Simulation summary

[PBE+U] NaFe2Ge3O9 (space group No. 2): largest spin moment on one atom = 4.280 μB
[PBEsol0] TiSnS4 (space group No. 164), biaxially strained by +2.4% in the (0001) plane, cell otherwise fixed: computed band gap = 1.72 eV
[GGA-PBEsol] ScCu2 (space group I4/mmm), at 10 GPa (remark: without LO-TO splitting): highest zone-center phonon = 299 cm-1
[r²SCAN] Li2CdSiSe4 (space group No. 82): shear modulus (Hill average) = 15.55 GPa, Young's modulus (Hill average) = 40.81 GPa, elastic constant C11 = 50.57 GPa, elastic constant C12 = 24.43 GPa, elastic constant C13 = 31.77 GPa